Simulation summary

Formula	Case	Theory	Remark	Result
a 4-atom Ru cluster on bare monoclinic HfO2(-111)	lowest form found, unreacted with the surface	GGA-PBEsol	the same calculation in r2SCAN+rVV10 missed its lab check	energy per atom relative to the bulk metal 2.90 eV; binding energy per atom against free atoms (positive if bound) 4.87 eV; energy to split into adsorbed clusters of 2 and 2 atoms 2.62 eV
Mo_2 cluster on α-cristobalite SiO2(101) (2.4 OSiMe3/nm², 2.4 OH/nm²)	lowest form found, unreacted with the surface	r²SCAN+rVV10	this method missed its lab check; may include a change of the surface itself; an atom lies within the surface; rests on an intact structure that is metastable against reacting with the surface	energy per atom relative to the bulk metal 4.23 eV; binding energy per atom against free atoms (positive if bound) 1.76 eV
6-atom Ir cluster on the TiN(111) surface terminated with a monolayer of O substituting for the next N layer	lowest form found, unreacted with the surface	r²SCAN+rVV10	this method missed its lab check; an idealized termination	energy per atom relative to the bulk metal 2.94 eV; binding energy per atom against free atoms (positive if bound) 4.64 eV
6-atom Ru cluster on the bare m-ZrO2(-111) surface	lowest form found, unreacted with the surface	rev-vdW-DF2	the same calculation in r2SCAN+rVV10 missed its lab check	energy per atom relative to the bulk metal 2.27 eV; binding energy per atom against free atoms (positive if bound) 4.89 eV; energy to split into adsorbed clusters of 4 and 2 atoms 3.86 eV; energy to split into adsorbed clusters of 3 and 3 atoms 4.22 eV
a 5-atom Ru cluster on a free monolayer of MoS2, with one top S in 16 missing	lowest form found, unreacted with the surface	GGA-PBEsol	the same calculation in r2SCAN+rVV10 missed its lab check	energy per atom relative to the bulk metal 2.21 eV; binding energy per atom against free atoms (positive if bound) 5.56 eV
2-atom Mo cluster on bare Si0.5Ge0.5(100), with buckled dimers (p(2×2))	lowest form found, unreacted with the surface	GGA-PBEsol	the same calculation in r2SCAN+rVV10 missed its lab check; an atom lies within the surface; rests on an intact structure that is metastable against reacting with the surface	energy per atom relative to the bulk metal 1.71 eV; binding energy per atom against free atoms (positive if bound) 5.41 eV
W_4 cluster on monolayer WSe2	lowest form found, unreacted with the surface	rev-vdW-DF2	the same calculation in r2SCAN+rVV10 missed its lab check	energy per atom relative to the bulk metal 3.85 eV; binding energy per atom against free atoms (positive if bound) 4.88 eV
a 3-atom Mo cluster on Si(100)-(2×1), with one F on each dimer atom	lowest form found, including any reaction with the surface	rev-vdW-DF2	the same calculation in r2SCAN+rVV10 missed its lab check; an atom lies within the surface; it reacts with the surface, and a lower structure may well be missing	energy per atom relative to the bulk metal 2.09 eV; binding energy per atom against free atoms (positive if bound) 4.67 eV